Simulation summary

Within PET-MAD-S 1.6+D3(BJ) (machine-learned potential), Cs₂SrCaCl₆ in Fm3̄m, No. 225 is found to have a lowest zone-center optical phonon frequency (negative if imaginary) of -62.96 1/cm.
La₄Pd₃O₈ in I4/mmm, No. 139 (+0.8% biaxial strain parallel to (001)) was studied in DFT-PBEsol, where its lowest zone-center optical phonon frequency (negative if imaginary) equals 10.17 1/cm.
Within DFT-HSE06, ε-Ag₃Sn (-1.5% uniaxial deformation along [010]) is found to have a lowest zone-center optical phonon frequency (negative if imaginary) of 61.18 1/cm.
B20 RuGe in P213 (+0.5% uniaxial strain along [110]) was studied in SevenNet-0 (machine-learned potential), where its lowest zone-center optical phonon frequency (negative if imaginary) equals 62.66 1/cm.